Simulation summary

amorphous InGaZnO4 (cooled at 3 K/ps), O atom (neighbours Ga at 1.83 Å (which has 4 O), Ga at 1.93 Å (5 O), Zn at 2.04 Å (4 O)), defect-free, quenched sample 4, 1 eV broadening, energy scale calibrated to ZnO's measured peak by r2SCAN with half a core hole (remark: not checked against measurements; a learned potential made the glass) -> oxygen K-edge photoabsorption cross section at peak 1 of 4 1.02 Mb, O K-edge XANES peak height (absolute cross section, 2nd of 4 peaks) 0.94 Mb, peak absorption cross section σ_peak at the oxygen K edge (3rd peak out of 4) 1.04 Mb, O K-edge XAS peak cross-section (peak 4 of 4) 0.43 Mb